Q: What does rev-vdW-DF2 give for Te2Se (R3m) (at 0.5 GPa)?
A: The calculated lowest direct band-gap energy E_dir is 0.593 eV.